GeSi2 [I-4m2], -3% biaxial strain in the (001) plane, other dimensions held by M11 -> calculated band gap 4.58 eV
CsScS2 [R-3m, rhombohedral] by PET-OMat-S (machine-learned potential) -> VRH shear modulus G 27.15 GPa, E_VRH 68.18 GPa, C11 83.81 GPa, C12 27.10 GPa, C13 24.24 GPa, C33 100.2 GPa
Ge4SeTe3 [Cmmm] by GGA-PBEsol -> formation enthalpy -0.12 eV per atom
Mg2TaN3 [C2/m, monoclinic] by GGA-PBEsol -> formation enthalpy -1.21 eV per atom
CaTi2Ir2 [I4/mmm, tetragonal] by r2SCAN meta-GGA -> average volume per atom 19.4 Å^3/atom
KGaPH [P3m1, trigonal] by r2SCAN+D4 -> formation enthalpy -0.49 eV per atom
BSiPN4 [R3, rhombohedral] by HSE06+BSE -> binding energy of the first direct exciton 0.853 eV, spectral position of the lowest-energy bright exciton 5.234 eV, 589 nm refractive index with excitonic contributions included 2.024
chalcopyrite CdGeAs2 [I-42d, tetragonal], -3% uniaxial strain along [110] by r2SCAN meta-GGA -> frequency of the lowest Γ-point optical mode (negative values denote imaginary frequencies) 45.32 cm^-1